Crystal & Case & Method & Remark & Isotropic ¹¹⁵In hyperfine coupling a [MHz] & Axial ¹¹⁵In hyperfine coupling b (A∥ = a + 2b) [MHz] \\
\hline
cubic indium oxide & N$_{\mathrm{O}}$–N$_{\mathrm{O}}$ complex, charge +2, spin 1, about C2 symmetry, nucleus: In with 5 O at 2.11 to 2.20 Å and 1 N at 2.47 Å, 2.47 Å from the atom with the most spin, mean of 2 alike & HSE06 & the isotropic part lacks core polarization & 62.6 & 9.31 \\